{"compound": "Pt(CH3)2(cod)/O2/NH3 thermal ALD of Pt on Pt(111)", "system": "doses: 10 Pa for 2 s then 100 Pa for 10 s then 100 Pa for 10 s, with 5 s purges, cod: 1,5-cyclooctadiene", "method": "a mean-field microkinetic model on optB88-vdW//rev-vdW-DF2 (worse than guessing on published processes)", "remark": "this model missed its lab check; the precursor already loosens a ligand as it lands; the model has no sink for the precursor's carbon, so any that stays limits growth; self-limited growth", "net Pt growth per cycle (300 °C) [atoms/nm²]": 2.9, "net Pt growth per cycle (400 °C) [atoms/nm²]": 2.7}